Computed values

1. Si2Ti (No. 63), interstitial Ti: RPBE (remark: the same calculation in r2SCAN missed its lab check on diffusion in compounds; a lower path may exist) migration barrier along the b axis relative to the lowest metastable state on the path 0.67 eV